First-principles data

one Ag atom on free-standing monolayer 1H-WSe2 with one W vacancy | r2SCAN+rVV10 (remark: this method missed its lab check) | energy relative to bulk Ag at its deepest site -0.18 eV